Computed values

Calculations on the band of the umbrella of CH3 bonded to Si (3 modes per cell) at the reacting site before the step O-SiMe3* + ZnEt2 → O-ZnEt* + SiMe3Et (earlier: SiMe3(NMe2) binds at O-H and loses NMe2 as HNMe2) on low-cristobalite SiO2(101) (single-silanol coverage: 4.9 nm⁻²) (1.6 nm² cell) with rev-vdW-DF2 (remark: such values missed their lab check in r2SCAN+rVV10) yield an ω_harm (intensity-weighted mean) of 1243 1/cm. Calculations on the hydrogen–oxygen complex (H_i–O_i) in ferroelectric orthorhombic HfO2 (charge -3, C1 symmetry, local vibrational mode: the highest of 4) with RPBE at r2SCAN's lattice yield a harmonic vibrational frequency (96-site supercell, single k-point) of 1675 1/cm. With rev-vdW-DF2, we obtain for the band of the Mo-O stretch of O bonded to Mo (one mode per cell) at the reacting site after the step MoO2Cl2 → MoO2Cl* + Cl* on bare anatase TiO2(101) (1.2 nm² cell) (remark: such values missed their lab check in r2SCAN+rVV10; the product may have lower forms) a harmonic vibrational frequency of 1005 1/cm. Calculations on the band of the umbrella of CH3 bonded to N (2 modes per cell) at the reacting site before the step N-Hf(NH2)(NEtMe)2* + NH3 → N-Hf(NH2)2(NEtMe)* + HNEtMe (earlier: Hf(NEtMe)4 binds at N-H and loses NEtMe as HNEtMe, then NH3 replaces the grafted group's NEtMe with NH2, releasing HNEtMe) on β-Si3N4(0001) with 6.0 NH2 and 6.0 NH per nm² (1.5 nm² cell) with rev-vdW-DF2 (remark: such values missed their lab check in r2SCAN+rVV10) yield an ω_harm (intensity-weighted mean) of 1395 1/cm. Calculations on the band of the Ga-O stretch of O bonded to Ga and Mo (mixed with the Mo-O stretch of O bonded to Ga and Mo; the higher in wavenumber of 2 such; one mode per cell) at the reacting site after the step O-H* + O-MoO2Cl* → (O)2MoO2* + HCl (earlier: MoO2Cl2 binds at O-H and loses Cl as HCl) on amorphous InGaZnO4 with a surface OH density of 6.9 nm⁻² (1.2 nm² cell) with rev-vdW-DF2 (remark: such values missed their lab check in r2SCAN+rVV10; one small patch, and a learned potential made the glass; the product may have lower forms) yield a harmonic vibrational frequency of 508 1/cm. Calculations on a gain peak (mostly the C-H stretch of CH bonded to two C and Ir) in the infrared difference spectrum (after less before, reacting groups only, field normal to the surface, 20 cm-1 line width) of the step RuCp2 → Ru(C5H5)* + C5H5* on Ir(111), with a quarter layer of O in fcc hollows (2×2) (1.0 nm² cell) with r2SCAN+rVV10 (remark: such values missed their lab check in r2SCAN+rVV10; the product may have lower forms) yield a harmonic vibrational frequency of 3193 1/cm. Calculations on a gain peak (mostly the umbrella of CH3 bonded to Si) in the infrared difference spectrum (after less before, reacting groups only, field normal to the surface, 20 cm-1 line width) of the step SiH3CH3(g) → SiH2CH3* + H* (at two bonded surface atoms (bare Ge and bare Ge)) on otherwise hydrogen-covered silicon (110) face (1.3 nm² cell) with r2SCAN+rVV10 (remark: the product may have lower forms) yield a harmonic vibrational frequency of 1266 1/cm. Calculations on the fluorine–lithium complex (F_N–Li_Ga) in wurtzite GaN in P63mc (charge 0, Cs symmetry, local vibrational mode: the highest of 6, mostly of atoms other than the defect's Li and F) with PBEsol at r2SCAN's lattice (remark: may lie within the host's longitudinal optical band) yield a harmonic vibrational frequency (72-site supercell, single k-point) of 742 1/cm. With HSE06 hybrid DFT, we obtain for the carbon–tungsten complex (C_S–W_Mo) in 2H-MoS2 in P63/mmc (2H polytype, at the measured lattice, charge -1, Cs symmetry, local vibrational mode: the highest of 3, mainly a stretch of W-C) a harmonic frequency of 626 1/cm. Calculations on the band of the wag of NH2 bonded to two Mo (one mode per cell) at the reacting site after the step NH3 → NH2* + H* (NH3 dissociates at a bond to H) on Mo(110)-(2×1)-O surface, 0.5 ML O in threefold hollows (1.1 nm² cell) with DFT (PBEsol) (remark: such values missed their lab check in r2SCAN+rVV10; the product may have lower forms) yield a harmonic vibrational frequency of 754 1/cm. With rev-vdW-DF2, we obtain for the band of the antisymmetric In-C stretch of CH3 bonded to In (one mode per cell) at the reacting site after the step InMe3 → InMe2* + Me* on Ru(0001), with a quarter layer of O in hcp hollows (2×2) (1.0 nm² cell) (remark: such values missed their lab check in r2SCAN+rVV10; the product may have lower forms) a harmonic vibrational frequency of 528 1/cm. Calculations on the phosphorus–oxygen complex (P_Ge–O_i) in diamond-cubic Ge in Fd-3m (at the measured lattice, charge +1, Cs symmetry, local vibrational mode: the highest of 4, shared by the defect's O and P) with DFT (PBEsol) yield a harmonic vibrational frequency (64-site supercell, single k-point) of 935 1/cm. Calculations on the lanthanum–oxygen complex (La_Al–O_i) in alpha-Al2O3 in R-3c (charge 0, C1 symmetry, local vibrational mode: the 2nd highest of 2, mainly a stretch of Al-O) with r2SCAN meta-GGA (remark: its lab check passed, but had no case like this; may lie within the host's longitudinal optical band) yield a harmonic frequency of 907 1/cm and a harmonic wavenumber after ¹⁶O → ¹⁸O isotopic substitution of the defect's oxygen of 901 1/cm. Calculations on the sulfur–hydrogen complex (S_P–H_i) in zinc-blende InP (charge 0, C3v symmetry, local vibrational mode: the 3rd highest of 4 found about its light atoms, 2-fold degenerate, in a phonon gap) with r2SCAN meta-GGA (remark: its lab check passed, but had no case like this; the structure may be metastable in r2SCAN) yield a harmonic frequency of 256 1/cm, a harmonic vibrational frequency (64-site supercell, single k-point) of 255 1/cm and a harmonic wavenumber ω for the ³⁴S-labeled defect (³⁴S replacing its own ³²S) of 250 1/cm. Calculations on the band of the antisymmetric C-H stretch of CH3 bonded to C (the lower in wavenumber of 2 such; 2 modes per cell) at the reacting site after the step Ru(dmbd)(CO)3 → Ru(dmbd)(CO)2* + CO* (dmbd = 2,3-dimethylbutadiene) on bare W(110) (1.1 nm² cell) with DFT (PBEsol) (remark: such values missed their lab check in r2SCAN+rVV10; the product may have lower forms) yield an ω_harm (intensity-weighted mean) of 2974 1/cm.